Computed values

B3LYP-D4/C-PCM predicts that the third transition state in the aqueous cleavage of the Hf-O bond of Hf(OSiH3)2(OH)-OSiH3 (a cluster model of a silicate of Hf) by HF with H3O⁺ (3 further explicit waters, etchant at 1 mol/L, its parts already together, a path on which the metal first binds the new group; at this point: Hf-O breaks) has a Hf–O distance to the leaving group of 2.998 Å and an absolute value of the imaginary frequency of 77 1/cm.
B3LYP-D4/C-PCM gives the transition state in the aqueous cleavage of the Hf-O bond of HfF3-OSi(OH)3 (a cluster model of a silicate of Hf) by OH⁻ (3 further explicit waters, etchant at 1 mol/L, hydrolysis; at this point: Hf-O breaks) a Hf–O distance to the leaving group of 3.238 Å and an absolute value of the imaginary frequency of 74 1/cm.
B3LYP-D4/C-PCM predicts that the first intermediate in the aqueous cleavage of the Hf-O bond of Hf(OSiH3)2(OH)-OSiH3 (a cluster model of a silicate of Hf) by H2O2 (keeping its O-O bond) (3 further explicit waters, etchant at 1 mol/L, a path on which the metal first binds the new group; at this point: with the bond whole and a new group other than water on the metal) has a Hf–O distance to the leaving group of 2.028 Å.
B3LYP-D4/C-PCM predicts that the first transition state in the aqueous cleavage of the Hf-O bond of HfF3-OSi(OH)3 (a cluster model of a silicate of Hf) by HF with H3O⁺ (3 further explicit waters, etchant at 1 mol/L, its parts already together, a path on which the metal first binds the new group; at this point: Hf-F forms and H transfer) has a Hf–O distance to the leaving group of 2.330 Å, an absolute value of the imaginary frequency of 87 1/cm, a bond-forming Hf–F distance of 2.861 Å and an angle between the incoming and leaving groups at the reaction center of 71 deg.